C5H5N3S3 (C2/c) by HSE06+D3 -> energy of formation 0.01 eV/atom
Pd<sub>9</sub>V<sub>2</sub>Ti (20-21) surface (P-3m1, #164) by r²SCAN -> surface energy 1.66 J/m2
Mn4Co8Si3B (Pm-3m), (100) surface by r²SCAN -> surface energy 2.23 J/m2
Bi<sub>3</sub>Mg<sub>5</sub>Ca (P-3m1, #164) by PET-MAD, harmonic, on a structure that the potential relaxed and DFT didn't -> lowest optical phonon at Γ (negative if imaginary) by a learned potential 6 cm⁻¹, highest phonon at Γ without the LO shift by a learned potential 299 cm⁻¹, lowest phonon among the waves that double the cell (negative if imaginary) by a learned potential 3 cm⁻¹, most imaginary phonon (negative, or 0 if there is none) by a learned potential 0 cm⁻¹, top of the phonon spectrum by a learned potential 317 cm⁻¹, mean phonon frequency by a learned potential 143 cm⁻¹